- RhNi(100) surface (space group I4_1/amd), t_film = 5.4 Å: PBEsol E_vac − EF 5.1 eV
- Nb4InC2P(11-20) surface (space group P-6m2), t_film = 6.4 Å: PBEsol E_vac − EF 3.9 eV
- BaPtPdIn2 (space group P4/nmm), (100) surface, 7.1 Å film: WC (remark: doubtful: the cells may differ in a second way, such as a distortion that only some of them made, so their differences needn't come from the stated change) E_vac − EF 3.2 eV
- TiTaCN(11-20) surface (space group R3m), t_film = 9.2 Å: optB88-vdW E_vac − EF 3.9 eV
- Zr2NbAg, (110)-cut slab, thickness t ≈ 7 Å: HSE12s E_vac − EF 4.1 eV
- Fe4B3(001) surface (space group C2/c), t_film = 3.7 Å: LDA E_vac − EF 4.6 eV
- Ba3Ge4(010) surface (space group Immm), t_film = 10.0 Å: PBEsol E_vac − EF 3.1 eV
- CaIrGaAl(11-20) surface (space group R3m), t_film = 8.5 Å: HSE06 E_vac − EF 4.1 eV